Calculated properties

At the transition-state theory on optB88-vdW//r2SCAN+rVV10 level, the reaction RuO4 → RuO4* (between the inhibitors) at a full inhibitor layer of butanethiol (bound by BuSH → C4H9S* + ½ H2; 5.7 per nm²) on bare Ru(0001) (1.57 nm² cell, gas at 10 Pa) (remark: not checked against measurements; each molecule is taken to wait as the bound ion; from a constrained structure, not a true saddle; the adsorbed precursor is ionized, so this holds only at about one per cell; the inhibitors move aside, over an unknown barrier; the top may be a constrained point on the way into the layer; with estimated vibrations) shows a log k (base 10, k in s⁻¹) for the surface reaction from the adsorbed state at 250 °C of -1.3.